DFT results

rev-vdW-DF2 run on adsorbed TiCl4 on Al-terminated Al3Ti(110) carrying 17.9 pre-adsorbed Ti per nm², slab cell with a surface area of 1.4 nm² (remark: the surface itself rearranges; the program warned about an electronic state; it may split as it lands) finished: adsorption-induced work function change = 0.45 eV, maximum harmonic vibrational wavenumber of the adsorbate = 257 1/cm